| formula | space group | method | result |
|---|---|---|---|
| Cs2Cd3Te4 | Ibam | r2SCAN+rVV10 | electrons per atom (filled shells, Cs 5p) 6.0; band centre from the valence band top (filled shells, Cs 5p) -8.53 eV; electrons per atom (filled shells, Cd 4d) 10; band centre from the valence band top (filled shells, Cd 4d) -8.20 eV; electrons per atom (filled shells, Te 5s) 1.9; band centre from the valence band top (filled shells, Te 5s) -10.31 eV |
| orthorhombic TaNb14W | Cmmm | r²SCAN | electrons per atom (filled shells, Ta 5d) 3.9; band centre from the Fermi level (filled shells, Ta 5d) -1.72 eV; electrons per atom (filled shells, Nb 4d) 4.2; band centre from the Fermi level (filled shells, Nb 4d) -1.68 eV; electrons per atom (filled shells, W 5d) 4.9; band centre from the Fermi level (filled shells, W 5d) -1.88 eV |
| hexagonal Sc8FeGa3 | P63mc | r²SCAN | electrons per atom (filled shells, Ga 4p) 2.9; band centre from the Fermi level (filled shells, Ga 4p) -1.81 eV |
| cubic SrEuTcH6 | F-43m | r²SCAN | electrons per atom (filled shells, Eu 5d) 1.5; band centre from the valence band top (filled shells, Eu 5d) -3.35 eV; electrons per atom (filled shells, Eu 4f) 6.7; band centre from the valence band top (filled shells, Eu 4f) -0.26 eV; electrons per atom (filled shells, Tc 4d) 6.4; band centre from the valence band top (filled shells, Tc 4d) -1.70 eV |
| cubic CoSbTe | P213 | r²SCAN | electrons per atom (filled shells, Te 5s) 1.8; band centre from the valence band top (filled shells, Te 5s) -11.63 eV; electrons per atom (filled shells, Te 5p) 4.2; band centre from the valence band top (filled shells, Te 5p) -3.49 eV |
| monoclinic Fe3Co4 | Cm | r²SCAN | electrons per atom (filled shells, Fe 3d) 6.7; band centre from the Fermi level (filled shells, Fe 3d) -3.09 eV; electrons per atom (filled shells, Co 3d) 7.7; band centre from the Fermi level (filled shells, Co 3d) -3.16 eV |
| K2Tl2PtO6 | C2/m | r²SCAN | electrons per atom (filled shells, Pt 5d) 7.6; band centre from the valence band top (filled shells, Pt 5d) -3.49 eV; electrons per atom (filled shells, O 2p) 4.9; band centre from the valence band top (filled shells, O 2p) -2.73 eV |
| orthorhombic Y2P4O13 | C2221 | r²SCAN | electrons per atom (filled shells, Y 4d) 1.1; band centre from the valence band top (filled shells, Y 4d) -3.28 eV; electrons per atom (filled shells, P 3p) 1.1; band centre from the valence band top (filled shells, P 3p) -5.35 eV; electrons per atom (filled shells, O 2p) 5.0; band centre from the valence band top (filled shells, O 2p) -2.70 eV |
| Ca5Ga2Sn5 | C2/m | r²SCAN | electrons per atom (filled shells, Ga 4s) 1.3; band centre from the Fermi level (filled shells, Ga 4s) -6.69 eV; electrons per atom (filled shells, Ga 4p) 2.4; band centre from the Fermi level (filled shells, Ga 4p) -3.23 eV; electrons per atom (filled shells, Sn 5s) 1.6; band centre from the Fermi level (filled shells, Sn 5s) -7.15 eV |
| Ba2GaAsTe5 | Pnma | r2SCAN+rVV10 | electrons per atom (filled shells, Ba 5p) 6.0; band centre from the valence band top (filled shells, Ba 5p) -12.82 eV; electrons per atom (filled shells, Ga 4s) 1.1; band centre from the valence band top (filled shells, Ga 4s) -6.67 eV; electrons per atom (filled shells, Ga 4p) 2.0; band centre from the valence band top (filled shells, Ga 4p) -4.47 eV |
| cubic La4MgIr | F-43m | r²SCAN | electrons per atom (filled shells, La 5d) 2.3; band centre from the Fermi level (filled shells, La 5d) -1.43 eV; electrons per atom (filled shells, La 4f) 0.1; band centre from the Fermi level (filled shells, La 4f) -1.51 eV; electrons per atom (filled shells, Ir 5d) 7.9; band centre from the Fermi level (filled shells, Ir 5d) -2.72 eV |
| Ba2PdBi5 | I4mm | r2SCAN+rVV10 | electrons per atom (filled shells, Ba 5p) 6.0; band centre from the Fermi level (filled shells, Ba 5p) -13.83 eV; electrons per atom (filled shells, Pd 4d) 9.4; band centre from the Fermi level (filled shells, Pd 4d) -3.04 eV; electrons per atom (filled shells, Bi 6s) 1.9; band centre from the Fermi level (filled shells, Bi 6s) -10.76 eV |
| orthorhombic C12H8N4O | Fdd2 | r2SCAN+rVV10 | electrons per atom (filled shells, C 2p) 2.8; band centre from the valence band top (filled shells, C 2p) -4.55 eV; electrons per atom (filled shells, H 1s) 0.7; band centre from the valence band top (filled shells, H 1s) -5.30 eV; electrons per atom (filled shells, O 2p) 3.8; band centre from the valence band top (filled shells, O 2p) -5.37 eV |
| monoclinic Y3Rh7P4 | C2/m | r²SCAN | electrons per atom (filled shells, Y 4d) 2.1; band centre from the Fermi level (filled shells, Y 4d) -3.21 eV; electrons per atom (filled shells, Rh 4d) 8.3; band centre from the Fermi level (filled shells, Rh 4d) -2.95 eV; electrons per atom (filled shells, P 3p) 3.5; band centre from the Fermi level (filled shells, P 3p) -4.97 eV |
| hexagonal Y3IrPdAgIn3 | P-6 | r²SCAN | electrons per atom (filled shells, Y 4d) 2.0; band centre from the Fermi level (filled shells, Y 4d) -2.29 eV; electrons per atom (filled shells, Ir 5d) 8.1; band centre from the Fermi level (filled shells, Ir 5d) -2.42 eV; electrons per atom (filled shells, Pd 4d) 9.3; band centre from the Fermi level (filled shells, Pd 4d) -3.03 eV |
| SnI2O6F2 | P21 | r2SCAN+rVV10 | electrons per atom (filled shells, Sn 5s) 0.6; band centre from the valence band top (filled shells, Sn 5s) -6.86 eV; electrons per atom (filled shells, Sn 5p) 0.8; band centre from the valence band top (filled shells, Sn 5p) -4.46 eV; electrons per atom (filled shells, I 5p) 2.2; band centre from the valence band top (filled shells, I 5p) -4.87 eV |